hexagonal La2O3 [P-3m1], N on O's site next to Si on La's site, charge 0, at a 4-fold site of O, C1 but nearly Cs symmetry, local vibrational mode: the 3rd highest of 5 by HSE06 at r²SCAN's lattice (remark: its lab check passed, but had no case like this) → harmonic vibrational frequency 776 cm^-1
the reaction CH2CHCHCH2* + O* → CH2CHCHCH* + OH* on Ir(100) by r²SCAN+rVV10//rev-vdW-DF2 (remark: not checked against measurements) → ΔEr (each adsorbed species calculated separately) -0.42 eV
gaseous WCp(CO)(NO), name: carbonyl(cyclopentadienyl)(nitrosyl)tungsten by binary-encounter-Bethe (BEB) theory on G0W0 levels//ωB97X-D3(BJ) (remark: not checked against measurements; a ground state's spin is unsure) → total electron impact ionisation cross-section at 50 eV 23.4 Å², total electron impact ionisation cross-section at 70 eV 24.7 Å², total electron impact ionisation cross-section at 100 eV 24.2 Å², total electron impact ionisation cross-section at 200 eV 19.4 Å², total electron impact ionisation cross-section at 500 eV 11.6 Å², total electron impact ionisation cross-section at 1000 eV 7.04 Å²
N_O near the interface of SiO₂ with the polar (0001) and (000-1) faces of 4H-SiC, d = 0.9 Å into a-SiO₂ from interface 1, 4H-SiC(0001) Si face / a-SiO₂, 2 Si nearest neighbors by HISS (remark: one site in one model; shallow levels aren't counted; its rebonding leaves an atom further out short of a bond) → favored charge state with the Fermi energy at the 4H-SiC VBM 1 e, thermodynamically stable charge state with the Fermi level at the 4H-SiC CBM -1 e
Mo₃Si [Pm-3n, No. 223], Cr₃Si prototype, [110] tensile loading, all other stresses zero by RPBE → true stress at 15% tensile strain 26.0 GPa, true stress at 17.5% tensile strain 27.1 GPa
amorphous In-Zn oxide (In:Zn = 1:3), Zn atom (bonded to 5 O; to 4 O without the defect; 2.73 Å from the defect) at an O vacancy (charge +2; the missing O was bonded to 1 In and 3 Zn; nearest metals Zn at 2.3 Å, In at 2.3 Å, Zn at 2.6 Å, Zn at 2.7 Å and Zn at 2.7 Å) by HSE06 on r²SCAN geometries (remark: such values missed their lab check; a learned potential made the glass) → QCC C_Q for Zn-67 25.6 MHz
O vacancy with extra NH, near the a-SiO₂/a-InGaZnO₄ interface, at a depth of 0.3 Å in amorphous SiO₂ from interface 1 by HSE06 (remark: one site in one model; the passivant doesn't stay bonded at the defect) → M_tot (spin) for charge state +2 0.00 μ_B
amorphous InGaZnO₄ capped with amorphous Al₂O₃, In atom (bonded to 4 O at 2.07 to 2.31 Å and 1 S at 2.46 Å; bonded to the added S; 1.2 Å into the amorphous InGaZnO4 from the interface) at an O vacancy with added S (charge 0; 0.3 Å into the amorphous Al2O3 from the interface) in a stack by HSE06 ΔSCF (remark: atoms' shifts narrowly missed their lab check; one small model of the interface; includes a wider rearrangement of the stack) → XPS binding-energy shift of In 3d from the same atom's defect-free value -0.16 eV
Si diffusion along the Σ17 (530)[001] symmetric tilt grain boundary in bcc W by RPBE (remark: the same calculation in r2SCAN missed its lab check) → E(substitutional Si) − E(most stable Si state there) 0.06 eV, E(Si_W + V_W pair) − E(most stable Si state there) 1.06 eV, interstitial or interstitialcy Si defect energy, with the most stable Si state there as zero 0.00 eV
gaseous PMe2(NEt2), name: (diethylamino)dimethylphosphine by binary-encounter-Bethe (BEB) theory on Hartree-Fock orbitals with an ωB97M-V threshold (remark: this method missed its lab check) → total electron ionization (EI) cross-section maximum 22.4 Å²
non-crystalline In–Ga–Zn oxide with [In]:[Ga]:[Zn] = 1:3:6, O atom (neighbours Ga at 1.91 Å (which has 4 O), Zn at 1.92 Å (3 O), Zn at 2.07 Å (4 O), Zn at 2.39 Å (5 O); 2.42 Å from the defect) at an O vacancy holding one H (charge +1; as H on metal; the missing O was bonded to 1 Ga and 3 Zn; nearest metals Ga at 1.7 Å, Zn at 2.0 Å, Zn at 2.1 Å, Zn at 2.6 Å and Zn at 3.4 Å) by LAK ΔSCF on r²SCAN geometries (remark: not checked against measurements; a learned potential made the glass; without the cell's charged background, about 0.2 eV higher per unit of positive charge) → O 1s core-level binding energy shift relative to the O average in the defect-free film 0.09 eV
non-crystalline In–Ga–Zn oxide with [In]:[Ga]:[Zn] = 1:2:1, Ga atom (bonded to 4 O; 3.06 Å from the defect) at an O vacancy (charge 0; the missing O was bonded to 2 Ga and 1 Zn; nearest metals Ga at 1.6 Å, Ga at 1.9 Å, Zn at 2.6 Å, Ga at 3.0 Å and Ga at 3.1 Å) by r²SCAN (remark: such values missed their lab check; a learned potential made the glass) → ⁷¹Ga quadrupolar coupling constant C_Q 8.8 MHz, quadrupolar asymmetry parameter ηQ 0.60
pristine copper (110) substrate, C atom (in C2H5; bonded to 2 H and C, and to 2 Cu of the surface) of the adsorbed product of the step ZnEt2 → ZnEt* + Et*, at a coverage of 0.93/nm² by r²SCAN ΔSCF on r²SCAN+rVV10 geometries (remark: not checked against measurements; the product may have lower forms) → C 1s core-level shift vs. C bonded to 3 H and C in gaseous DEZ (adsorbate-free surface work function added) -2.46 eV, initial-state part of the C 1s shift (relative to C bonded to 3 H and C in gaseous ZnEt2, after adding the adsorbate-free surface's work function) 1.04 eV, final-state (screening) part of the C 1s shift (relative to C bonded to 3 H and C in gaseous ZnEt2, after adding the adsorbate-free surface's work function) -3.50 eV
alpha-cristobalite SiO₂ (101) surface carrying 4.9 × 10¹⁴ single silanols/cm², band of the O-H stretch of OH bonded to Hf (the 3rd highest in wavenumber of 3 such; one mode per cell) at the reacting site after the step O-Hf(NEtMe)(OH)2* + H2O → O-Hf(OH)3* + HNEtMe (earlier: Hf(NEtMe)4 binds at O-H and loses NEtMe as HNEtMe, then H2O replaces the grafted group's NEtMe with OH, releasing HNEtMe (twice)), slab model with a cell area of 1.6 nm² by GGA-PBEsol (remark: not checked against measurements; the product may have lower forms) → infrared intensity per cell for polarization perpendicular to the surface 26 km/mol
zinc-blende GaAs, B_Ga-V_Ga, charge -2, spin 1/2, about Cs symmetry, nucleus: Ga with 4 As at 2.45 to 2.49 Å, 5.76 Å from the atom with the most spin by PBEsol on HSE06 geometries → Voronoi spin population of the atom 0.015 electrons
aqueous cleavage of the Ge-Ge bond of Ge(OGeH3)(GeH3)2-GeH3 (a cluster model of germanium under its native oxide) by F⁻, microsolvated by 3 additional H2O, c(etchant) = 1 mol/L, direct path without an adduct by PBE0-D3(BJ)/SMD//B3LYP-D4 (remark: this method missed its lab check; ωB97M-V's barriers for Ge and SiGe are far above those from measured etch rates) → overall free-energy barrier ΔG‡ (25 °C, largest climb from the reactants or any earlier minimum) 143.4 kJ mol⁻¹, decadic logarithm of the Eyring–Polanyi rate per bond in s⁻¹ at 25 °C with etchant at 1 mol dm⁻³ -12.3
MoSi₂ [I4/mmm, No. 139], (001) cleavage with Co replacing Mo atoms at the fracture plane, C11b structure, Co sheet of 2.44 nm⁻² or 1 per 4 primitive surface cells, uncharged cell, fracture plane between atomic layers spaced 1.33 Å, Si outermost on each face by r²SCAN → cohesive stress at a rigid separation of 2.2 Å 4.43 GPa
O_i near the a-HfO₂/1L-MoS₂ interface, 0.2 Å into the monolayer MoS2 from interface 2, bonded to 1 Hf + 1 S at charge 0, bonded to 1 H + 2 Hf at charge -2 by TASK (remark: one site in one model; one charge is only metastable; the defect moves or rebonds away from this site; its depth differs with its charge; the same calculation in HSE06 missed its lab check) → ε(0/-2) − E_VBM (monolayer MoS₂) 1.96 eV, ε(-1/-2) − E_VBM (monolayer MoS₂) 1.81 eV
a-Ga-Zn-O (cation ratio Ga:Zn = 1:2), Zn atom (bonded to 4 O; 3.14 Å from the defect) at an O vacancy holding one H (charge +1; as H on metal; the missing O was bonded to 1 Ga and 3 Zn; nearest metals Zn at 1.8 Å, Zn at 1.9 Å, Zn at 2.8 Å, Ga at 3.0 Å and Zn at 3.2 Å) by HSE06 on r²SCAN geometries (remark: such values missed their lab check; a learned potential made the glass; includes a lasting rearrangement of the glass) → QCC C_Q for Zn-67 -38.4 MHz
aqueous cleavage of the Zn-O bond of Zn(OH)(H2O)2-OSn(OH)3 (a cluster model of an oxide of In, Ga, Zn or Sn, such as IGZO or ITO) by H2O2 (keeping its O-O bond), explicit solvation by 3 further H2O, 1 mol dm⁻³ etchant, mechanism in which the metal first coordinates the new ligand by LC-ωPBE-D3(BJ)/SMD//B3LYP-D4 (remark: this method missed its lab check; the metal has fewer neighbors than in many solids, so may react far more easily than its film; the metal may hold too few waters; ωB97M-V's barriers on metals are below measured ones; forms with a further bridge, which can be much lower, were left out) → overall free-energy barrier ΔG‡ (25 °C, largest climb from the reactants or any earlier minimum) 41.7 kJ mol⁻¹, decadic logarithm of the Eyring–Polanyi rate per bond in s⁻¹ at 25 °C with etchant at 1 mol dm⁻³ 5.5
antiparallel MgBr₂ bilayer undergoing an interlayer translation from the AbC AcB to the AbC BaC registry, site letters run upward through the stack, cations lowercase and anions uppercase by LDA (remark: not checked against measurements) → C11 component of the monolayer's 2D stiffness tensor 38.9 N/m, C12 component of the monolayer's 2D stiffness tensor 9.8 N/m
AlP (F-43m) with Si replacing 3.12% of the Al atoms (7.6×10²⁰ cm⁻³), periodic neutral impurities, r2SCAN lattice of the undoped host, spin-orbit coupling neglected by TASK on r²SCAN geometries (remark: not checked against measurements) → number of free electrons donated by each dopant atom 1
gaseous CH2FBr, name: bromofluoromethane by G0W0@ωB97X-D3(BJ)//ωB97X-D3(BJ) → binding energy of the occupied level numbered 7 from the HOMO, degenerate sets counted once 18.3 eV
NaTaO₃ perovskite, (110) film, -2% biaxial epitaxial strain, Pnma, apc ≤ bpc by LDA (remark: the same calculation in r2SCAN+rVV10 missed its lab check; r2SCAN+rVV10 missed a lab check of how strain shifts anatase's soft mode; the soft mode is very sensitive to the pseudopotentials) → soft-mode frequency (E ∥ a) 101 cm^-1, frequency of the b-polarised soft phonon 101 cm^-1, frequency of the soft mode polarized along c 155 cm^-1, fractional soft-mode contribution to ε_ion along a 0.55, relative weight of the soft mode in the phonon part of the permittivity (E ∥ b) 0.55, soft-mode share of the c-axis lattice permittivity 0.81